## antipolar orthorhombic (Pbca) Hf0.5Zr0.5O2 with La on 6.25% of the cation sites and H on 3.12% of the anion sites, stress-free, one quasi-random Hf15Zr15La2O62H2 cell
r²SCAN+rVV10 results
effective coordination number of La: 6.9
mean La bond length: 2.366 Å
effective coordination number of Hf: 6.9
mean Hf bond length: 2.133 Å
effective coordination number of Zr: 6.8
mean Zr bond length: 2.149 Å

## antipolar orthorhombic (Pbca) ZrO2 with La on 6.25% of the cation sites and compensating vacancies on 1.56% of the O sites, clamped to the polar phase's (111) plane at +1% biaxial strain, in its own lowest orientation, one quasi-random Zr30La2O63 cell
r²SCAN+rVV10 results
effective coordination number of La: 6.6
mean La bond length: 2.406 Å
effective coordination number of Zr: 6.7
mean Zr bond length: 2.154 Å
effective coordination number of O: 3.3
mean O bond length: 2.158 Å